Calculated properties

Sc2B3C (Imm2, No. 44) by r2SCAN meta-GGA => formation energy -0.7 eV/atom
MgS2O3 (Pnma, No. 62) by r2SCAN meta-GGA => formation energy -1.6 eV/atom
IrSiTe3 (P-31m, No. 162) by r²SCAN+rVV10 => formation energy -0.2 eV/atom
Bi6Hf9Te16 (P-1) by r²SCAN+rVV10 => formation energy -0.7 eV/atom
calcium monouranate (CaUO4) (Fd-3m, No. 227) by r2SCAN meta-GGA => formation energy -3.3 eV/atom [experimental value: CaUO4 (R-3m): formation enthalpy = -3.4518 eV/atom (298 K)]
Li4CoFe3O8 (Pmma) by r²SCAN+U => formation energy -1.8 eV/atom
CaSrO2 (P4/mmm, No. 123) by r2SCAN meta-GGA => formation energy -3.0 eV/atom
CoSc6Te2 (P-62m, No. 189) by r2SCAN meta-GGA => formation energy -0.7 eV/atom
AgBO2 (Cc) by HSE06 hybrid DFT => formation energy -1.6 eV/atom
Nd3Cu2HfPO28S3Te4 (P1, No. 1) by HSE06 hybrid DFT => formation energy -1.9 eV/atom
Zn2Ru8Si6H (Pm, No. 6), non-spin-polarized by r2SCAN meta-GGA => formation energy -0.4 eV/atom
TaZnN2 (R3m, No. 160) by r2SCAN meta-GGA => formation energy -0.7 eV/atom
Ga14Se19 (C2, No. 5) by r²SCAN+rVV10 => formation energy -0.7 eV/atom
YSrO (C2/m, No. 12) by r²SCAN+rVV10 => formation energy -2.1 eV/atom
Pd2TlO4 (I4_1/a, No. 88) by r2SCAN meta-GGA => formation energy -0.7 eV/atom
TaMn2Cu3O6 (C2/m, No. 12) by r²SCAN+U+rVV10 => formation energy -1.8 eV/atom
HfCs2O3 (Cmcm, No. 63) by r²SCAN+rVV10 => formation energy -2.7 eV/atom
Sc3Ti3C5 (Cm) by DFT (PBEsol) => formation energy -0.7 eV/atom
Au4Ge3P5 (P1, No. 1) by r2SCAN meta-GGA => formation energy -0.2 eV/atom
IrGa2Cu3O6 (C2/m, No. 12) by r2SCAN meta-GGA => formation energy -1.2 eV/atom
Cd3Cu8EuGe4Te4Se12 (Pm, No. 6) by r²SCAN+rVV10 => formation energy -0.4 eV/atom
NbAsS2 (P-3m1) by r2SCAN meta-GGA => formation energy -0.9 eV/atom
GaNi3Mg2 (R-3m, No. 166) by r2SCAN meta-GGA => formation energy -0.3 eV/atom
Mn13Pb7Sr6O39 (P1, No. 1) by HSE06 hybrid DFT => formation energy -1.7 eV/atom